Simulation summary

With DFT-HSE06, we obtain for orthorhombic ordered CsAuZn0.5Hg0.5Te2 [C222, orthorhombic] (remark: doubtful: it includes the strain energy of another functional's geometry) a mixing enthalpy with respect to Cmme CsAuHgTe2 and Cmme CsAuZnTe2 of 1.014 meV atom⁻¹.